Simulation summary

| Formula | Symmetry | Method | Result |
|---|---|---|---|
| rhombohedral Ag$_{4}$MgO$_{6}$ | No. 166 | r²SCAN | formation energy relative to the convex hull 88 meV atom⁻¹; E$_{coh}$ 3.32 eV/atom; density 5.22 g/cm³ |
| tetragonal Ti$_{5}$Ir$_{3}$ | No. 123 | r²SCAN | number of 3d electrons per titanium atom in filled states 2.9; Ti 3d-band center vs. E$_{F}$ (occupied states) -2.24 eV; number of 5d electrons per iridium atom in filled states 8.0; Ir 5d-band center vs. E$_{F}$ (occupied states) -3.97 eV |